Computed values

formula & method & remark & energy change on dissociation at 0 K [eV] \\
\hline
gas-phase dissociation Ir(EtCp)⁻ → Ir + EtCp⁻ & ωB97M-V//ωB97X-D3(BJ) & not checked against measurements; includes a large, rough spin-orbit shift & 2.30 \\
gas-phase dissociation BCl(NMe3)⁺ → BCl⁺ + NMe3 & ωB97M-V//ωB97X-D3(BJ) & not checked against measurements & 4.39 \\
bond cleavage in isolated IrCl2(OH)⁻ giving IrCl2 + OH⁻ & ωB97M-V//ωB97X-D3(BJ) & not checked against measurements & 3.83 \\
formation of the O⁺ fragment ion from gaseous VOCl2⁺ by neutral loss of VCl2 & ωB97M-V//ωB97X-D3(BJ) & not checked against measurements; unsure, as CCSD(T) disagrees & 9.14 \\